Computed values

Compound  Space group  System  Theory  Remark  Result  measured
AlGaMgO4  R3m  -  DFT (LDA)  -  computed band-gap energy 2.97 eV  -
Cs2PbSe3  C2/m  at 6 GPa  WC  -  volume per atom 30.6 Å³ per atom  -
Ta2W3CN4  P3m1  -  PET-OMat-S (machine-learned potential)  -  polycrystalline shear modulus in the Voigt-Reuss-Hill approximation 185.6 GPa; E_Hill 472.5 GPa; C11 616.9 GPa; C12 205.9 GPa; C13 204.2 GPa; C33 665.1 GPa  -
B2 MgSc  -  +2% uniaxial strain along [110]  DFT (LDA)  without LO-TO splitting  top zone-centre optical mode 282 cm⁻¹  -
InGaAl2N4  Pmm2  -  MACE-MPA-0+D3(BJ) (machine-learned potential)  -  volume per atom 11.8 Å³ per atom  -
Ti13Cr8Al9  R3m  -  DFT-PBE  -  net spin moment 0.54 μB per atom  -
Sc2AlN3  P-3m1  -  GW (G0W0 from PBE)  -  computed band-gap energy 1.32 eV  -
WTi3C4  R-3m  -0.8% biaxial strain in the (10-10) plane  DFT-PBEsol  -  computed band-gap energy 0.00 eV  -
NbW  R-3m  -  DFT-PBEsol  -  formation enthalpy 0.43 eV/atom  -
double perovskite Cs2AgInBr6  -  -  PET-OMat-S (machine-learned potential)  -  bulk modulus B 22 GPa  -
TaVO5  P2/m  +3% biaxial strain in the (001) plane  HSEsol  -  computed band-gap energy 1.82 eV  -
P2O3  Fd-3m  -  MACE-MPA-0+D3(BJ) (machine-learned potential)  -  formation enthalpy -1.68 eV/atom  P4O6 (P21/m): formation enthalpy -1640.1 kJ/mol (298 K)
Li2CoCl4  Cmmm  -1.5% biaxial strain in the (001) plane  DFT-PBE  doubtful  electron effective mass m* 7.94 mₑ  -
SrCaGaSbO6  I-4  -  WC  -  computed lowest direct band-gap energy E_dir 1.890 eV  -
CuSe3  P4/mmm  -  PET-OMAD-S (machine-learned potential)  -  polycrystalline shear modulus in the Voigt-Reuss-Hill approximation 12.24 GPa; E_Hill 32.83 GPa; C11 148.1 GPa; C12 52.77 GPa; C13 0.36 GPa; C33 26.76 GPa  -
CaBiO3  P2_1/c  -  HSE06@PBE  -  computed lowest direct band-gap energy E_dir 2.170 eV  -